{"formula": "Sn2Ag4La3Ge2", "sg": "C2/m, monoclinic", "case": "(110) slab, 19.4 Å thick layer", "xc": "PBEsol", "average DOS within approximately ±0.2 eV of the Fermi level [states/eV per atom]": 0.480}
{"formula": "Bi5SbTe9", "sg": "P3m1, trigonal", "xc": "DSH+SOC", "remark": "doubtful: the k-points may have missed a band edge, or a crossing of bands", "computed largest energy gap near the Fermi level [eV]": 0.318, "computed highest occupied to lowest unoccupied eigenvalue gap [eV]": 0.318}
{"formula": "SnHgCa", "case": "(10-10)-oriented film, thickness ≈ 8 Å", "xc": "HISS+SOC", "computed electronic band gap [eV]": 0.00}
{"formula": "V2TiC", "sg": "Cmcm, orthorhombic", "case": "(010) slab, 8.6 Å thick layer", "xc": "rMS-RPBEl", "remark": "doubtful: it includes the strain energy of another functional's geometry", "specific surface energy [J/m2]": 2.57}
{"formula": "Zn4HgS4Se", "sg": "Imm2, orthorhombic", "xc": "r²SCAN", "average volume per atom [Å3/atom]": 21.4}
{"formula": "CoCa5O6", "sg": "C2/m, monoclinic", "case": "neutral H at an interstitial site (H(i)), 36-atom simulation cell, with respect to the elemental phases", "xc": "r2SCAN+rVV10", "remark": "doubtful: it includes the strain energy of another functional's geometry", "ΔEf [eV]": 0.79}
{"formula": "ScSi2 (scandium disilicide)", "sg": "C2/c, monoclinic", "case": "substitutional Lu on the Sc site (Lu(Sc)), 1 out of 16", "xc": "HSE06", "substitution energy E_sub [eV]": 0.23}
{"formula": "Rh2CaGe2", "sg": "I4/mmm, tetragonal", "case": "(100) slab, 4.1 Å thick layer", "xc": "LDA", "remark": "doubtful: it includes the strain energy of another functional's geometry", "specific surface energy [J/m2]": 1.65}